First-principles data

Calculations on Zn2FeScO5 in P-3m1 with r²SCAN+U, by a search for non-collinear orders yield a net magnetic moment (non-collinear calculation) of 0.00 μB per formula unit.
Calculations on NaMnNbO₃ in P3m1, No. 156 with r²SCAN+U, by a search for non-collinear orders yield a net magnetic moment (non-collinear calculation) of 0.00 μB per formula unit.
With r²SCAN+U, by a search for non-collinear orders, we obtain for NaBa₂Fe₃O₇ in P-42₁m, No. 113 a net magnetic moment (non-collinear calculation) of 0.00 μB per formula unit.
Calculations on molybdenum ferrite in C2/m, No. 12 with r²SCAN+U, by a search for non-collinear orders yield a net magnetic moment (non-collinear calculation) of 0.60 μB per formula unit.
Calculations on Bi2Tc2O7 in Fd-3m with r²SCAN+rVV10, by a search for non-collinear orders yield a net magnetic moment (non-collinear calculation) of 0.00 μB per formula unit.
Calculations on manganese monoxide in P6₃/mmc, No. 194 with r²SCAN+U, by a search for non-collinear orders yield a net magnetic moment (non-collinear calculation) of 0.00 μB per formula unit.
With r²SCAN, by a search for non-collinear orders, we obtain for Cs₂Ag₄CdFe₆F₂₆ in Cm, No. 8 a net magnetic moment (non-collinear calculation) of 0.00 μB per formula unit.
With r²SCAN, by a search for non-collinear orders, we obtain for ZnMn3O4 in I-42m a net magnetic moment (non-collinear calculation) of 0.00 μB per formula unit.
Calculations on Mn₂Sc₂SiF₆ in Fd-3m, No. 227 with r²SCAN+U, by a search for non-collinear orders yield a net magnetic moment (non-collinear calculation) of 10.00 μB per formula unit.
With r²SCAN, by a search for non-collinear orders, we obtain for TcMn₄OsZn₂C in Pmmm, No. 47 a net magnetic moment (non-collinear calculation) of 12.29 μB per formula unit.
With r²SCAN, by a search for non-collinear orders, we obtain for YFePdAs₂ in P3m1, No. 156 a net magnetic moment (non-collinear calculation) of 0.00 μB per formula unit.
Calculations on Mn₃WO₆ in Pa-3, No. 205 with r²SCAN+U, by a search for non-collinear orders yield a net magnetic moment (non-collinear calculation) of 0.00 μB per formula unit.
Calculations on cuprous ferrite in I2₁3, No. 199 with r²SCAN+U, by a search for non-collinear orders yield a net magnetic moment (non-collinear calculation) of 0.00 μB per formula unit.
With r²SCAN+U, by a search for non-collinear orders, we obtain for Cu₅MnRh₆O₁₃ in P-6m2, No. 187 a net magnetic moment (non-collinear calculation) of 0.00 μB per formula unit.
Calculations on Ba₂CuSbO₆ in Fm-3m, No. 225 with r²SCAN+U, by a search for non-collinear orders yield a net magnetic moment (non-collinear calculation) of 0.00 μB per formula unit.
With r²SCAN+rVV10, by a search for non-collinear orders, we obtain for K4NaBi11Fe12O38 in I-4m2 a net magnetic moment (non-collinear calculation) of 0.00 μB per formula unit.